| compound | case | theory | remark | result |
|---|---|---|---|---|
| TiN(001)/m-ZrO₂(010)/TiN(001) stack with 5.5 extra O atoms per nm² | Zr atom (bonded to 8 O at 2.08 to 2.51 Å; 2.1 Å from the defect's centre; 3.1 Å into the monoclinic ZrO2(010) from the electrode's outer plane) at an O vacancy (2.0 Å into the monoclinic ZrO2(010) from the electrode's outer plane) in a stack | PBEsol ΔSCF on r2SCAN geometries | atoms' shifts narrowly missed their lab check; one small model of the interface; includes a wider rearrangement of the stack; atoms move off their sites; the defect has rebonded away from its first site; a final state screened by an electron from the metal, up to 1 eV under the poorly screened one; the oxide's binding energies are probably too high | ΔBE (Zr 3d, Fermi-referenced solid minus vacuum-referenced ZrF₄ gas) -8.85 eV |
| 4H-silicon carbide | vacancy–As defect pair (v_Si–As_Si), 4H polytype, charge -2, spin 1/2, on the quasi-cubic site of Si and the quasi-cubic site of Si, about C1 symmetry, nucleus: Si with 4 C at 1.83 to 1.90 Å, 1.83 Å from the atom with the most spin | DD-PBE0 on HSE06 geometries | - | atomic spin population (Voronoi partitioning) 0.007 electrons |